Calculated properties

r²SCAN gives Si(SeO3)2 in #14 a vibrational Helmholtz energy A_vib at 50 K of 83 meV atom⁻¹, a vibrational Helmholtz energy A_vib at 100 K of 82 meV atom⁻¹, a vibrational Helmholtz energy A_vib at 200 K of 75 meV atom⁻¹, a vibrational Helmholtz energy A_vib at 298 K of 62 meV atom⁻¹, a vibrational Helmholtz energy A_vib at 600 K of -10 meV atom⁻¹ and a vibrational Helmholtz energy A_vib at 1000 K of -159 meV atom⁻¹.

r²SCAN predicts that Ba3SrIr2O9 in #15 has a vibrational Helmholtz energy A_vib at 50 K of 51 meV atom⁻¹, a vibrational Helmholtz energy A_vib at 100 K of 48 meV atom⁻¹, a vibrational Helmholtz energy A_vib at 200 K of 32 meV atom⁻¹, a vibrational Helmholtz energy A_vib at 298 K of 8 meV atom⁻¹, a vibrational Helmholtz energy A_vib at 600 K of -104 meV atom⁻¹ and a vibrational Helmholtz energy A_vib at 1000 K of -311 meV atom⁻¹.